* hexagonal cerium sesquioxide: PBE0 calculated band gap 3.68 eV [observed: band gap 2.4 eV]
* dilithium molybdate [R3̄]: HSEsol calculated band gap 6.13 eV